Ga₂Mg₂Te₂S₃ (P3̄m1) by DFT-r2SCAN → high-frequency dielectric constant ε∞ (r2SCAN) 6.49
CdRhBa (112) (Pnma) by DFT-r2SCAN (remark: perhaps lowered by a distortion) → surface energy 0.61 J m⁻²
CdI2-type YbI₂ (P3̄m1) by DFT-r2SCAN → total magnetic moment per atom 0.00 Bohr magnetons per atom
Ga₄GeSb₂Se (I4̄2m) by DFT-r2SCAN → total magnetic moment per atom 0.00 Bohr magnetons per atom
rhombohedral AlLaO₃ by BSE on r2SCAN → linear dichroism in O K-edge XAS 0.08 Mb, E_CBM − E_peak for the first O K-edge XANES peak (BSE) 0.1 eV
ordered CuGaTe₀.₅Se₁.₅ (C2), temperature: 900, bands: hse06, carriers: holes, doping: 19 by perturbation theory (r2SCAN) → electronic dielectric constant supplied to AMSET 10.2
MgCa₃Se₄ (Cmmm) by DFT-HSE06 → computed Eg (direct) 3.11 eV
CrK₂OF₅ (Cmcm) by r2SCAN+U (remark: the magnetic order is undecided) → maximum atomic magnetic moment μ_max 0.90 Bohr magnetons, saturation magnetization 0.00 T, energy gain of the FM state over the most stable alternative spin configuration 0.0 meV per magnetic atom
D023 Pd₃Mn by DFT-r2SCAN → total magnetic moment per atom 0.00 Bohr magnetons per atom
RaTe₃O₈ (P4₂/m) by r2SCAN+rVV10 → V/N 14.2 Å^3/atom
La₂N₂S (C2/m) by DFT-r2SCAN → density ρ 5.88 g cm⁻³, E_hull (compound itself excluded from the hull) 22 meV atom⁻¹, cohesion energy 5.85 eV per atom
ZnTmAsO (P4/nmm) by DFT-r2SCAN → lattice thermal conductivity along the most conductive direction at room temperature (BTE, r2SCAN) 6.97 W/(m·K)